Simulation summary

Mg3O2 (No. 139) by r2SCAN -> net spin moment 0.00 μB/atom
Y4FeAs4O (No. 107) by r2SCAN+rVV10 (remark: the magnetic order is undecided) -> net spin moment 0.00 μB/atom
IrO(NO3)2 (Cmcm) by r2SCAN+rVV10 (remark: the magnetic order is undecided) -> net spin moment 0.01 μB/atom
Y2VTe5 (No. 57) by r2SCAN+rVV10 -> net spin moment 0.00 μB/atom
AuMoN (No. 164) by r2SCAN -> net spin moment 0.00 μB/atom
SmCo4B4 (No. 86) by r2SCAN (remark: 4f moments left out; the magnetic order is undecided) -> net spin moment 0.00 μB/atom
B2 PdCu (No. 221) by OFR2 -> net spin moment 0.00 μB/atom
MnFe2Pd (No. 123) by r2SCAN -> net spin moment 1.86 μB/atom
Sn3VO5 (No. 99) by r2SCAN+U+rVV10 (remark: the magnetic order is undecided) -> net spin moment 0.00 μB/atom
CuFeInO4 (No. 10) by HSE06+D3 -> net spin moment 0.00 μB/atom
Co5SiP2 (No. 38) by r2SCAN+rVV10 -> net spin moment 0.00 μB/atom
LiInSnP2S (No. 29) by r2SCAN -> net spin moment 0.00 μB/atom
Ni6O7 (No. 2) by r2SCAN+U (remark: the magnetic order is undecided) -> net spin moment 0.00 μB/atom
Mg2(SO4)S (No. 2) by r2SCAN+rVV10 -> net spin moment 0.00 μB/atom
SbSe3 (P-1) by r2SCAN -> net spin moment 0.00 μB/atom
Gd2Cr2O7 (No. 88) by r2SCAN+U -> net spin moment 1.64 μB/atom